Computed values

Task: estimate the HSE06-D3(BJ)//r2SCAN+rVV10 result for the reaction OH* + CF3C2H4SH → C3H4F3S* + H2O on methyl-terminated amorphous SiO2 with residual OH (2.8 Si-CH3 and 1.4 OH per nm²), a model of SiOCH (1.45 nm² supercell) (remark: r2SCAN+rVV10 missed its lab check on barriers; one patch of a glass that a learned potential made; the slab may have a lower form).
Answer: activation barrier (from the adsorbed state) 1.68 eV and transition-state energy (relative to the separated reactants) 0.94 eV